Computed values

When TiZrC (titanium zirconium carbide) (P3m1) is calculated with HSE06, the formation energy per atom is -0.68 eV atom⁻¹.

We ran PBEsol on YMnSi (yttrium manganese silicide) (P4/nmm) and found that its lowest zone-centre optic mode frequency (negative when imaginary) is 129.4 cm⁻¹.

We ran optB86b-vdW on SrBiBS4 (C2/m) (-2.4% biaxial strain in the (100) plane) and found that its calculated Eg is 1.68 eV.

We ran r2SCAN on intermetallic Ti4Mo3Cu (Pmmm) and found that its intrinsic resistivity at 300 K is 35.5 μΩ-cm.

We ran rVV10 on BSCl (P21/m) (remark: without LO-TO splitting) and found that its highest optical phonon frequency at Γ is 890 cm⁻¹.

When Mg4ZnSe5 (R3m) is calculated with HISS, the elastic tensor component C13 is 34.34 GPa, the elastic tensor component C33 is 93.87 GPa, the elastic tensor component C44 is 16.58 GPa, the Poisson's ratio from the Hill-averaged bulk and shear moduli is 0.335, the isotropic aggregate VP is 4.689 km s⁻¹ and the aggregate shear-wave velocity VS is 2.334 km s⁻¹.

When Rb2NbSeCl5 (I4mm) is calculated with optB88-vdW, the compression modulus is 19 GPa.

We ran revPBE0 on LiCuInAlS4 (I-4) and found that its calculated Eg is 3.55 eV.